First-principles data

RPBE ΔSCF on r2SCAN+rVV10 geometries predicts that a surface Ta atom (bonded to 3 N, and to N of the adsorbate; level with the adsorbate-free surface's top heavy atom) beside reacted NF3 (split into N (on Ta) and 3 × F (on Ta)) on clean cubic TaN(100) in a distorted geometry (at a coverage of 0.65/nm²) (remark: its lab check passed, but had no case like this; the thin slab distorts; the surface is metastable, as it has a lower form; the slab is probably too thin, so it may be 0.4 eV off; other products may be lower) has a tantalum 4f7/2 core-electron binding energy shift (ΔCEBE) from the same level in the substrate of -0.44 eV.